First-principles data

At the r²SCAN level, a Ga atom (bonded to 5 O; 3.35 Å from the defect) at an O vacancy holding two H (charge 0; as two H on metals; the missing O was bonded to 2 In and 2 Ga; nearest metals Ga at 2.0 Å, Ga at 2.0 Å, In at 2.6 Å, In at 2.6 Å and Ga at 3.5 Å) in amorphous In-Ga oxide (In:Ga = 2:1) (remark: not checked against measurements; a learned potential made the glass; with the core hole its sign may differ) shows an initial-state Ga 1s binding-energy shift (relative to its element's mean in the defect-free film) of -0.07 eV and an initial-state Ga 1s binding-energy shift (relative to the same atom without the defect) of 0.01 eV.
At the r²SCAN level, a Ga atom (bonded to 5 O; 2.74 Å from the defect) at interstitial H (charge -1; as a hydroxyl; nearest metals Ga at 2.3 Å, Ga at 2.5 Å, Ga at 2.5 Å, Ga at 2.6 Å and Ga at 2.7 Å) in amorphous In-Ga-Zn oxide (In:Ga:Zn = 1:4:1) (remark: not checked against measurements; a learned potential made the glass; it may ionize in a larger cell; metals trap two of the electrons, and in HSE06 such forms are almost never as stable as charge +1; without the cell's charged background, about 0.2 eV higher per unit of positive charge; with the core hole its sign may differ) shows an initial-state Ga 1s binding-energy shift (relative to its element's mean in the defect-free film) of 0.24 eV and an initial-state Ga 1s binding-energy shift (relative to the same atom without the defect) of 0.01 eV.
At the r²SCAN level, a Ga atom (bonded to 5 O; 3.87 Å from the defect) at interstitial H (charge -1; as H on metal; nearest metals Ga at 1.6 Å, In at 2.1 Å, Ga at 3.0 Å, Ga at 3.0 Å and Ga at 3.3 Å) in non-crystalline In-Ga oxide of metal composition In:Ga = 1:5 (remark: not checked against measurements; a learned potential made the glass; usually not the lowest form at this charge; without the cell's charged background, about 0.2 eV higher per unit of positive charge; with the core hole its sign may differ) shows an initial-state Ga 1s binding-energy shift (relative to its element's mean in the defect-free film) of -0.58 eV and an initial-state Ga 1s binding-energy shift (relative to the same atom without the defect) of -0.44 eV.
At the r²SCAN level, a Ga atom (bonded to 5 O; 3.85 Å from the defect) at an O vacancy (charge +2; the missing O was bonded to 2 In and 1 Ga; nearest metals Ga at 2.1 Å, In at 2.2 Å, In at 2.4 Å, Ga at 2.9 Å and Ga at 3.4 Å) in non-crystalline In-Ga oxide of metal composition In:Ga = 1:2 (remark: not checked against measurements; a learned potential made the glass; without the cell's charged background, about 0.2 eV higher per unit of positive charge; with the core hole its sign may differ) shows an initial-state Ga 1s binding-energy shift (relative to its element's mean in the defect-free film) of -0.07 eV and an initial-state Ga 1s binding-energy shift (relative to the same atom without the defect) of 0.09 eV.
At the r²SCAN level, a Ga atom (bonded to 5 O; to 4 O without the defect; 2.64 Å from the defect) at interstitial H (charge -1; as a hydroxyl; nearest metals Zn at 2.5 Å, Ga at 2.6 Å, Ga at 2.6 Å, Zn at 2.7 Å and Zn at 2.9 Å) in non-crystalline Ga-Zn oxide of metal composition Ga:Zn = 1:1 (remark: not checked against measurements; a learned potential made the glass; metals trap two of the electrons; without the cell's charged background, about 0.2 eV higher per unit of positive charge; with the core hole its sign may differ) shows an initial-state Ga 1s binding-energy shift (relative to its element's mean in the defect-free film) of 0.09 eV and an initial-state Ga 1s binding-energy shift (relative to the same atom without the defect) of -0.30 eV.
According to r²SCAN, a Ga atom (bonded to 4 O; 3.69 Å from the defect) at an O vacancy (charge 0; the missing O was bonded to 3 Ga; nearest metals Ga at 1.4 Å, Ga at 1.6 Å, Ga at 2.6 Å, Ga at 3.3 Å and Ga at 3.3 Å) in non-crystalline Ga-Zn oxide of metal composition Ga:Zn = 5:1 (remark: not checked against measurements; a learned potential made the glass; includes a lasting rearrangement of the glass; with the core hole its sign may differ) has an initial-state Ga 1s binding-energy shift (relative to its element's mean in the defect-free film) of 0.40 eV and an initial-state Ga 1s binding-energy shift (relative to the same atom without the defect) of 0.00 eV.
According to r²SCAN, a Ga atom (bonded to 4 O and 1 H; to 4 O without the defect; 1.86 Å from the defect) at interstitial H (charge -1; as H on metal; nearest metals Zn at 1.6 Å, Ga at 1.9 Å, Ga at 3.0 Å, Ga at 3.1 Å and Ga at 3.2 Å) in amorphous In-Ga-Zn oxide (In:Ga:Zn = 1:2:1) (remark: not checked against measurements; a learned potential made the glass; usually not the lowest form at this charge; without the cell's charged background, about 0.2 eV higher per unit of positive charge; with the core hole its sign may differ) has an initial-state Ga 1s binding-energy shift (relative to its element's mean in the defect-free film) of 0.07 eV and an initial-state Ga 1s binding-energy shift (relative to the same atom without the defect) of -0.07 eV.
At the r²SCAN level, a Ga atom (neighbours O at 1.84, 1.85 and 1.85 Å; H at 1.61 Å; nearest metal Ga at 3.08 Å; 1.61 Å from the defect) at an O vacancy holding two H (charge 0; as two H on metals; the missing O was bonded to 1 In and 2 Ga; nearest metals Ga at 1.8 Å, In at 2.2 Å, Ga at 2.4 Å, Ga at 3.4 Å and Ga at 3.8 Å) in amorphous In-Ga-Zn oxide (In:Ga:Zn = 2:3:1) (remark: not checked against measurements; a learned potential made the glass; with the core hole its sign may differ) shows an initial-state Ga 1s binding-energy shift (relative to its element's mean in the defect-free film) of -0.02 eV and an initial-state Ga 1s binding-energy shift (relative to the same atom without the defect) of 0.20 eV.
According to r²SCAN, a Ga atom (bonded to 5 O; 3.24 Å from the defect) at an O vacancy (charge +2; the missing O was bonded to 3 Ga; nearest metals Ga at 1.8 Å, Ga at 2.5 Å, Ga at 2.5 Å, Ga at 2.5 Å and Ga at 3.1 Å) in Ga₂O₃ with an amorphous structure (remark: not checked against measurements; a learned potential made the glass; includes a lasting rearrangement of the glass; without the cell's charged background, about 0.2 eV higher per unit of positive charge; with the core hole its sign may differ) has an initial-state Ga 1s binding-energy shift (relative to its element's mean in the defect-free film) of 0.08 eV and an initial-state Ga 1s binding-energy shift (relative to the same atom without the defect) of 0.12 eV.
At the r²SCAN level, a Ga atom (bonded to 4 O; 2.03 Å from the defect) at an O vacancy (charge +2; the missing O was bonded to 2 Ga and 1 Zn; nearest metals Ga at 1.9 Å, Ga at 2.0 Å, Zn at 2.0 Å, Zn at 3.2 Å and Ga at 3.3 Å) in non-crystalline Ga-Zn oxide of metal composition Ga:Zn = 2:1 (remark: not checked against measurements; a learned potential made the glass; includes a lasting rearrangement of the glass; without the cell's charged background, about 0.2 eV higher per unit of positive charge; with the core hole its sign may differ) shows an initial-state Ga 1s binding-energy shift (relative to its element's mean in the defect-free film) of -0.02 eV and an initial-state Ga 1s binding-energy shift (relative to the same atom without the defect) of 0.09 eV.